{"compound": "Na5PbSb", "space_group": "R3m", "method": "r²SCAN", "formation enthalpy [eV/atom]": -0.32}
{"compound": "I", "space_group": "I4/mmm", "system": "no spin", "method": "r²SCAN+D4", "formation enthalpy [eV/atom]": 0.13}
{"compound": "CsLaF4", "space_group": "P4/mmm", "method": "r²SCAN", "formation enthalpy [eV/atom]": -3.96}
{"compound": "ThAsS", "space_group": "P4/nmm", "method": "r²SCAN+rVV10", "formation enthalpy [eV/atom]": -1.79}
{"compound": "CaYPo2", "space_group": "R-3m", "method": "PBEsol", "formation enthalpy [eV/atom]": -1.18}
{"compound": "K3TlAl4Te8", "space_group": "Cc", "method": "r²SCAN", "formation enthalpy [eV/atom]": -0.86}
{"compound": "Zr2TiNbSb2", "space_group": "P-4m2", "method": "PBEsol", "formation enthalpy [eV/atom]": -0.65}
{"compound": "Ca2Mn4As3P", "space_group": "C2/m", "method": "r²SCAN+rVV10", "formation enthalpy [eV/atom]": -0.93}
{"compound": "full-Heusler Fe2VSi", "method": "r²SCAN", "formation enthalpy [eV/atom]": -0.36}
{"compound": "NaCoO2", "space_group": "I-42d", "method": "r²SCAN+U", "formation enthalpy [eV/atom]": -1.39}
{"compound": "RbZrSF3", "space_group": "Pmma", "method": "r²SCAN+rVV10", "formation enthalpy [eV/atom]": -3.16}
{"compound": "BaCuGa3", "space_group": "I4mm", "method": "r²SCAN+rVV10", "formation enthalpy [eV/atom]": -0.40}
{"compound": "scheelite-type lutetium arsenate", "method": "HSE06", "formation enthalpy [eV/atom]": -2.44}
{"compound": "Cs3Nb2Cl15", "space_group": "P321", "method": "r²SCAN+rVV10", "formation enthalpy [eV/atom]": -1.69}
{"compound": "Cs2Se3S2", "space_group": "Cm", "method": "r²SCAN+rVV10", "formation enthalpy [eV/atom]": -0.73}
{"compound": "SnPO3F (tin(II) monofluorophosphate)", "space_group": "P1", "method": "PBEsol", "formation enthalpy [eV/atom]": -2.10}